DD-r²SCAN + one-dimensional multiphonon theory with HSE06 coupling run on 4H-silicon carbide, Va_{C}, on the quasi-cubic site of C, net spin 1 μB at charge -1 and 0 μB at charge -2 (remark: one charge is never the lowest (negative U); this level is far from its measurements; depends on where the coupling is taken; such values missed their lab check badly, and real capture can be far faster) finished: direct MPE electron capture cross section at room temperature (initial charge -1) = 1.3e-18 cm²
HSE06 + one-dimensional multiphonon theory run on monoclinic hafnium oxide, (In_{Hf} + Va_{O}) complex, on the O site with 3 Hf neighbours at a mean 2.08 Å, net spin 0 μB at charge +1 and 1 μB at charge 0 (remark: one charge is never the lowest (negative U); near or past the s-wave limit, so it only shows fast capture; such values missed their lab check badly, and real capture can be far faster) finished: direct MPE electron capture cross section at room temperature (initial charge +1) = 1.6e-14 cm², direct MPE electron capture cross section at 150 K (initial charge +1) = 1.8e-14 cm², direct MPE electron capture cross section at 450 K (initial charge +1) = 1.7e-14 cm², Cn (300 K, direct multiphonon capture, defect charge q = +1 before capture) = 1.5e-07 cm³/s, thermal activation energy of σn near 300 K, electron capture at q = +1 = 0.00 eV
r²SCAN + one-dimensional multiphonon theory with HSE06 coupling run on beta-silicon nitride (space group P6₃/m), Va_{N}, on the N site with 3 Si neighbours at a mean 1.74 Å, net spin 1 μB at charge 0 and 0 μB at charge -1, in a metastable form at charge 0 (remark: other routes probably dominate; such values missed their lab check badly, and real capture can be far faster) finished: direct MPE electron capture cross section at room temperature (initial charge 0) = 4.4e-22 cm², hole-capture cross section of the -1 charge state at room temperature, direct multiphonon process = 9.6e-18 cm²
HSE06 + one-dimensional multiphonon theory run on wurtzite GaN (space group P63mc), interstitial Ga, net spin 0 μB at charge +3 and 1 μB at charge +2 (remark: from an extrapolated curve; near or past the s-wave limit, so it only shows fast capture; such values missed their lab check badly, and real capture can be far faster) finished: direct MPE electron capture cross section at room temperature (initial charge +3) = 1.4e-12 cm², direct MPE electron capture cross section at 150 K (initial charge +3) = 1.8e-12 cm², direct MPE electron capture cross section at 450 K (initial charge +3) = 1.3e-12 cm², Cn (300 K, direct multiphonon capture, defect charge q = +3 before capture) = 3.7e-05 cm³/s, thermal activation energy of σn near 300 K, electron capture at q = +3 = -0.01 eV